DFT results

Calculations on CdI2-type ZrTe2 with MS-B86bl yield a density of states within about 0.4 eV of the Fermi level of 0.301 states/eV per atom.
With MS0, we obtain for a tantalum substitutional on yttrium in B2 AlY (on 1 of 16 sublattice sites) a density of states within about 0.4 eV of the Fermi level of 0.495 states/eV per atom.
Calculations on W substituting for Nb in TiNbSi4 [C2/m] (25% W) with DFT (PBEsol) yield a density of states within about 0.4 eV of the Fermi level of 0.430 states/eV per atom.
With hybrid DFT (HSE06), we obtain for neutral antisite gallium on the zinc sublattice in rhombohedral Ga2ZnRhSc4 [R-3m] (supercell size: 32 atoms) a density of states within about 0.4 eV of the Fermi level of 0.372 states/eV per atom.
Calculations on a gallium substitutional on zinc in hexagonal ZnAu3 [P-6m2] (on 1 of 9 sublattice sites) with hybrid DFT (HSE06) (remark: doubtful) yield a density of states within about 0.4 eV of the Fermi level of 0.300 states/eV per atom.
With HSE12s, we obtain for tetragonal GaIr2Ti [I4/mmm] a density of states within about 0.4 eV of the Fermi level of 0.186 states/eV per atom.
With r2SCAN+SOC, we obtain for trigonal MoTi5C4Si2 [P3m1] a density of states within about 0.4 eV of the Fermi level of 0.299 states/eV per atom.
Calculations on a vanadium substitutional on chromium (12-fold site) in cubic Cr23C6 [Fm-3m] (on 1 of 23 sublattice sites) with hybrid DFT (HSE06) yield a density of states within about 0.4 eV of the Fermi level of 0.492 states/eV per atom.
Calculations on Cs substituting for Ba in BaSi2 [P6/mmm] (6.25% Cs) with rev-vdW-DF2 yield a density of states within about 0.4 eV of the Fermi level of 0.470 states/eV per atom.
With r2SCAN+SOC, we obtain for Li substituting for Ga in YPt6Ga [P4/mmm] (1 in 4) a density of states within about 0.4 eV of the Fermi level of 0.636 states/eV per atom.
With DFT (PBEsol), we obtain for a neutral silver monovacancy (site 6 of 6) in monoclinic Ag6Pt5 [Cm] (supercell size: 33 atoms) a density of states within about 0.4 eV of the Fermi level of 0.591 states/eV per atom.
With r2SCAN+D3(BJ), we obtain for neutral antisite silicon on the germanium sublattice in tetragonal RhSrGe2Si [I4mm] (supercell size: 25 atoms) a density of states within about 0.4 eV of the Fermi level of 0.359 states/eV per atom.
With BEEF-vdW, we obtain for a mercury substitutional on copper (site 1 of 2) in enargite-type Cu3SbS4 (on 1 of 12 sublattice sites) a density of states within about 0.4 eV of the Fermi level of 0.371 states/eV per atom.
Calculations on a silver substitutional on rhodium in cubic RhMoNbTa [F-43m] (on 1 of 8 sublattice sites) with DFT (PBEsol) yield a density of states within about 0.4 eV of the Fermi level of 0.859 states/eV per atom.
Calculations on trigonal GaIn2P2As [P-3m1] with WC yield a density of states within about 0.4 eV of the Fermi level of 0.472 states/eV per atom.
Calculations on monoclinic Pt5Pd3Si2Ge6 [Pm] with HISS yield a density of states within about 0.4 eV of the Fermi level of 0.216 states/eV per atom.
With hybrid DFT (HSE06), we obtain for a silver substitutional on tantalum in orthorhombic Pd2Ta [Immm] (on 1 of 9 sublattice sites) a density of states within about 0.4 eV of the Fermi level of 0.424 states/eV per atom.
Calculations on a gold substitutional on lithium in rhombohedral Mg2BaLi2Si2 [R-3m] (on 1 of 14 sublattice sites) with DFT (PBEsol) yield a density of states within about 0.4 eV of the Fermi level of 0.203 states/eV per atom.
Calculations on tetragonal NiFeCu2Zr8 [P422] with DFT (PBEsol) yield a density of states within about 0.4 eV of the Fermi level of 1.214 states/eV per atom and an energy of mixing from Zr4CuNi and Zr4CuFe in the I422 structure of -0.499 meV/atom.
With DFT (r2SCAN), we obtain for a neutral vanadium monovacancy in cubic Mn4VHf [F-43m] (supercell size: 24 atoms) (remark: doubtful) a density of states within about 0.4 eV of the Fermi level of 0.938 states/eV per atom, a spin polarisation near the Fermi level of -4.08 %, a net spin moment of the cell of 26.5 μB and a largest spin moment on one atom of 2.575 μB.
With hybrid DFT (HSE06), we obtain for a neutral silver monovacancy (next to 3 Ag and 5 Au) in orthorhombic Ag5Au5Ba2 [Pmmm] (supercell size: 24 atoms) a density of states within about 0.4 eV of the Fermi level of 0.333 states/eV per atom.
Calculations on a neutral aluminum monovacancy (next to 6 Al and 6 Hf) in trigonal Al2VHf3C2 [P3m1] (supercell size: 32 atoms) with MS0 yield a density of states within about 0.4 eV of the Fermi level of 0.423 states/eV per atom, a spin polarisation near the Fermi level of 8.23 % and a largest spin moment on one atom of 0.888 μB.
Calculations on neutral antisite vanadium on the gold sublattice in tetragonal AuNiV2 [P4/mmm] (supercell size: 32 atoms) with DFT (PBEsol) yield a density of states within about 0.4 eV of the Fermi level of 1.096 states/eV per atom.
Calculations on a neutral silver monovacancy (next to 5 Ag and 4 Ga) in triclinic Ga2Ag3Sr [P-1] (supercell size: 24 atoms) with hybrid DFT (HSE06) yield a density of states within about 0.4 eV of the Fermi level of 0.369 states/eV per atom.
Calculations on a zinc substitutional on silicon in cubic FeCo2Si [Fm-3m] (on 1 of 8 sublattice sites) with DFT-LDA yield a density of states within about 0.4 eV of the Fermi level of 1.147 states/eV per atom, a spin polarisation near the Fermi level of -62.86 %, a net spin moment of the cell of 39.43 μB and a largest spin moment on one atom of 2.626 μB.
With HSE12s, we obtain for a neutral native zirconium interstitial in hexagonal In2MnZr6 [P-62m] (supercell size: 27 atoms) a density of states within about 0.4 eV of the Fermi level of 0.770 states/eV per atom.
Calculations on a sulfur substitutional on nitrogen (site 3 of 4) in monoclinic ZrHf6N7 [C2/m] (on 1 of 21 sublattice sites) with DFT (PBEsol) yield a density of states within about 0.4 eV of the Fermi level of 0.313 states/eV per atom.
With vdW-DF-C09, we obtain for rhombohedral Al3Mo2V2 [R-3m] a density of states within about 0.4 eV of the Fermi level of 0.627 states/eV per atom.
Calculations on Ga substituting for Sn in LaIr2SnSb [Cmme] (1 in 6) with r2SCAN+SOC yield a density of states within about 0.4 eV of the Fermi level of 0.562 states/eV per atom.
Calculations on La4BiAsSe2 [P2/m] with HISS yield a density of states within about 0.4 eV of the Fermi level of 0.348 states/eV per atom.
With GAM, we obtain for a niobium substitutional on titanium in orthorhombic Ti2ZrN [Cmmm] (on 1 of 18 sublattice sites) a density of states within about 0.4 eV of the Fermi level of 0.576 states/eV per atom.
With DFT (r2SCAN), we obtain for a neutral aluminum monovacancy in tetragonal Al2Co9Nb [P4/mmm] (supercell size: 48 atoms) a density of states within about 0.4 eV of the Fermi level of 0.805 states/eV per atom, a spin polarisation near the Fermi level of -70.60 %, a net spin moment of the cell of 43.61 μB and a largest spin moment on one atom of 1.807 μB.